With ωB97M-V/SMD//B3LYP-D4, we obtain for the first transition state in the aqueous cleavage of the Si-H bond of Si(OSiH3)3-H (a cluster model of silicon's native oxide) by F⁻ (3 further explicit waters, etchant at 1 mol/L, associative path; at this point: Si-F forms) a Si-H Wiberg bond order (bond to the leaving group) of 0.83, an intrinsic atomic orbital charge on the central Si of 1.65 e, an intrinsic atomic orbital charge on the leaving H of -0.22 e and a Si-F Wiberg bond order (forming bond) of 0.21.
With ωB97M-V/SMD//B3LYP-D4, we obtain for the first transition state in the aqueous cleavage of the Si-H bond of Si(NH2)3-H (a cluster model of hydrogen-rich nitride or polysilazane) by water (3 further explicit waters, in pure water, associative path; at this point: Si-O forms and H transfer) a Si-H Wiberg bond order (bond to the leaving group) of 0.86, an intrinsic atomic orbital charge on the central Si of 1.49 e, an intrinsic atomic orbital charge on the leaving H of -0.22 e and a Si-O Wiberg bond order (forming bond) of 0.14.
Calculations on the second transition state in the aqueous oxidation of the Si-H bond of Si(OSiH3)(SiH3)2-H (a cluster model of silicon's native oxide) by HO2⁻ (3 further explicit waters, etchant at 1 mol/L, multistep oxidation; at this point: H-O forms, Si-H breaks and O-O breaks) with ωB97M-V/SMD//B3LYP-D4 (remark: probably too high, as this functional overestimates saddles with a long O-O bond) yield a Si-H Wiberg bond order (bond to the leaving group) of 0.50, an intrinsic atomic orbital charge on the central Si of 0.86 e and an intrinsic atomic orbital charge on the leaving H of -0.17 e.
With ωB97M-V/SMD//B3LYP-D4, we obtain for the second transition state in the aqueous cleavage of the Si-H bond of Si-H on the dimer of a nine-atom cage cut from Si(100) and capped with H (a cluster model of silicon) by OH⁻ (3 further explicit waters, etchant at 1 mol/L, associative path; at this point: Si-H breaks) a Si-H Wiberg bond order (bond to the leaving group) of 0.16, an intrinsic atomic orbital charge on the central Si of 0.58 e and an intrinsic atomic orbital charge on the leaving H of -0.43 e.
Calculations on the second transition state in the aqueous oxidation of the Si-H bond of SiH(SiH3)2-H (a cluster model of silicon) by H2O2 with NH3 (3 further explicit waters, etchant at 1 mol/L, its parts already together, multistep oxidation; at this point: H-O forms, Si-H breaks and O-O breaks) with ωB97M-V/SMD//B3LYP-D4 yield a Si-H Wiberg bond order (bond to the leaving group) of 0.53, an intrinsic atomic orbital charge on the central Si of 0.50 e and an intrinsic atomic orbital charge on the leaving H of -0.18 e.
Calculations on aqueous Si(OSiH3)3-H (before any attack on the bond shown by the dash) with ωB97M-V/SMD//B3LYP-D4 yield a Si-H Wiberg bond order (bond to the leaving group) of 0.85, an intrinsic atomic orbital charge on the central Si of 1.69 e, an intrinsic atomic orbital charge on the leaving H of -0.19 e, a HOMO energy of -10.949 eV and a LUMO energy (may be a diffuse state) of 0.882 eV.
With ωB97M-V/SMD//B3LYP-D4, we obtain for the intermediate in the aqueous oxidation of the Si-H bond of Si(GeH3)(OH)2-H (a cluster model of SiGe) by H2O2 (3 further explicit waters, etchant at 1 mol/L, multistep oxidation; at this point: adduct) a Si-H Wiberg bond order (bond to the leaving group) of 0.84, an intrinsic atomic orbital charge on the central Si of 1.29 e and an intrinsic atomic orbital charge on the leaving H of -0.24 e.
Calculations on the second transition state in the aqueous oxidation of the Si-H bond of Si(GeH3)2(OH)-H (a cluster model of SiGe) by H2O2 (3 further explicit waters, etchant at 1 mol/L, multistep oxidation; at this point: H-O forms, Si-H breaks, O-O breaks and H transfer) with ωB97M-V/SMD//B3LYP-D4 yield a Si-H Wiberg bond order (bond to the leaving group) of 0.68, an intrinsic atomic orbital charge on the central Si of 0.98 e and an intrinsic atomic orbital charge on the leaving H of -0.15 e.